Crystal & Symmetry & System & Functional & Remark & Result \\
\hline
CoMn & P$\bar{6}$m2 & - & DFT (LDA) & - & D(E) averaged from about 0.2 eV below to about 0.2 eV above E$_F$ 1.282 states/eV per atom; mean carrier speed at the Fermi energy 3.224 10⁵ m/s \\
ordered NbAs$_{0.5}$P$_{0.5}$ & Imm2 & (010) slab, film 8.5 angstroms in thickness & DFT-PBE & - & D(E) averaged from about 0.2 eV below to about 0.2 eV above E$_F$ 0.697 states/eV per atom \\
Ni$_2$LaNaO$_4$ & Amm2 & (010) slab, film 3.6 angstroms in thickness & DFT-PBE & - & D(E) averaged from about 0.2 eV below to about 0.2 eV above E$_F$ 0.308 states/eV per atom; spin polarization P close to the Fermi level -3.87 %; largest atomic spin magnetic moment 0.230 Bohr magnetons \\
TiSiGe & P2/c & (001) slab, film 9.0 angstroms in thickness & DFT-r2SCAN & - & D(E) averaged from about 0.2 eV below to about 0.2 eV above E$_F$ 0.512 states/eV per atom \\
TiTaSi4 & - & (110) film, about 8 Å thick (on the ordered crystal's own axes), with Ge for the outermost Si & DFT-PBEsol & - & D(E) averaged from about 0.2 eV below to about 0.2 eV above E$_F$ 0.537 states/eV per atom \\
TiHfN & Cmmm & (100) slab, film 7.0 angstroms in thickness & DFT-PBEsol & - & D(E) averaged from about 0.2 eV below to about 0.2 eV above E$_F$ 0.713 states/eV per atom \\
ordered Hf$_{0.75}$Zr$_{0.25}$N & R$\bar{3}$m & (11$\bar{2}$0) slab, film 8.0 angstroms in thickness & DFT-PBEsol & - & D(E) averaged from about 0.2 eV below to about 0.2 eV above E$_F$ 0.530 states/eV per atom \\
Ni$_2$CoSi$_6$ & Immm & (100) slab, film 7.6 angstroms in thickness & DFT-r2SCAN & doubtful & D(E) averaged from about 0.2 eV below to about 0.2 eV above E$_F$ 0.233 states/eV per atom \\
α-AgF$_2$ & - & two-dimensional crystal, 2L & DFT (LDA) & doubtful & D(E) averaged from about 0.2 eV below to about 0.2 eV above E$_F$ 0.597 states/eV per atom \\
Sn$_6$Cu$_2$Au$_3$Co & P$\bar{3}$m1 & (10$\bar{1}$0) slab, film 7.2 angstroms in thickness & DFT-PBEsol & - & D(E) averaged from about 0.2 eV below to about 0.2 eV above E$_F$ 0.570 states/eV per atom \\
NbTiGe$_2$ & Cmmm & (010) slab, film 7.0 angstroms in thickness & PW91 & - & D(E) averaged from about 0.2 eV below to about 0.2 eV above E$_F$ 0.772 states/eV per atom \\
MnCrP$_2$S$_6$ & C2 & - & rev-vdW-DF2 & - & D(E) averaged from about 0.2 eV below to about 0.2 eV above E$_F$ 0.222 states/eV per atom; spin polarization P close to the Fermi level -91.88 %; largest atomic spin magnetic moment 3.936 Bohr magnetons \\
InTe & - & thin film exposing the (110) face, with a thickness of about 13 Å & DFT (LDA) & - & D(E) averaged from about 0.2 eV below to about 0.2 eV above E$_F$ 0.495 states/eV per atom \\
YFe2Si2 & I4/mmm & (100) surface, 7.8 Å film & DFT-PBEsol & doubtful & D(E) averaged from about 0.2 eV below to about 0.2 eV above E$_F$ 1.226 states/eV per atom \\
ReMoS$_4$ & C2/m & two-dimensional crystal, number of layers: 1 & DFT-PBE & - & D(E) averaged from about 0.2 eV below to about 0.2 eV above E$_F$ 0.521 states/eV per atom \\
TiZrSiGe & P2$_1$/m & (001) slab, film 13.6 angstroms in thickness & DFT-PBE & - & D(E) averaged from about 0.2 eV below to about 0.2 eV above E$_F$ 0.701 states/eV per atom \\
Ta$_3$Hf$_2$ & C2/m & - & DFT-PBEsol & - & D(E) averaged from about 0.2 eV below to about 0.2 eV above E$_F$ 1.309 states/eV per atom \\
GaCo$_3$Fe$_2$ & P4/mmm & - & DFT (LDA) & - & D(E) averaged from about 0.2 eV below to about 0.2 eV above E$_F$ 0.449 states/eV per atom; spin polarization P close to the Fermi level -21.89 %; largest atomic spin magnetic moment 2.872 Bohr magnetons \\
IrMnSi & Pnma & (010) slab, film 5.8 angstroms in thickness & DFT-PBE & - & D(E) averaged from about 0.2 eV below to about 0.2 eV above E$_F$ 0.676 states/eV per atom; spin polarization P close to the Fermi level -33.55 %; largest atomic spin magnetic moment 3.562 Bohr magnetons \\
Rh & Fm-3m & (111) surface, 10.9 Å film & PBE+SOC & - & D(E) averaged from about 0.2 eV below to about 0.2 eV above E$_F$ 1.539 states/eV per atom \\
AlInAsSb & R3m & - & DFT-PBEsol & - & D(E) averaged from about 0.2 eV below to about 0.2 eV above E$_F$ 0.446 states/eV per atom; mean carrier speed at the Fermi energy 8.066 10⁵ m/s \\
FeCo & - & thin film exposing the (010) face, approximately 8 Å thick, {110} in cubic notation, with aluminum replacing the outermost iron & optB86b-vdW & - & D(E) averaged from about 0.2 eV below to about 0.2 eV above E$_F$ 0.960 states/eV per atom; spin polarization P close to the Fermi level -52.36 %; largest atomic spin magnetic moment 2.265 Bohr magnetons \\
Li5Al4 & P-3m1 & (10-10) surface, 7.7 Å film & PBE+D3(BJ) & - & D(E) averaged from about 0.2 eV below to about 0.2 eV above E$_F$ 0.345 states/eV per atom \\
CdAuMg$_2$ & Fm$\bar{3}$m & (110) slab, film 9.4 angstroms in thickness & DFT-PBEsol & - & D(E) averaged from about 0.2 eV below to about 0.2 eV above E$_F$ 0.327 states/eV per atom \\